Calculated properties

| formula | case | theory | remark | lg(k_f/s⁻¹), ZPE-corrected, at 125 °C | lg(k_f/s⁻¹), ZPE-corrected, at 400 °C |
|---|---|---|---|---|---|
| Ge dangling bond with two Ge and one O back bonds near the Ge(001)/Al2O3 interface | 0.3 Å into the Ge from interface 2, the lower (001) face of Ge against Al2O3, total charge 0, reaction: Ge• + H2 → Ge-H + H | RPBE + transition-state theory with a kT/h prefactor | one path at one site in one model; the released atom ends up bonded, not free; an end point may not be fully relaxed; more than one step, with one saddle converged; the path dips below its start; not checked against measurements | 1.3 | 6.3 |